DFT (r2SCAN) gives selenium replacing germanium at the Shockley partial of 90° character in Ge in Fd-3m (Burgers vector 1/6⟨112⟩, line along ⟨110⟩, glide plane (111), core structure: glide set, with the double-period reconstruction, one defect per 16.1 Å of line) a d_NN(Se) at the dislocation core, q = 0 of 2.51 Å, a Löwdin Q(Se), core site, charge state 0 of 0.00 e, a distance from the dislocation core center to the most stable site, q = 0 of 0.8 Å and an excess Voronoi volume, in the undecorated dislocation core, of the lowest-energy site for defect charge 0 of 1.5 %.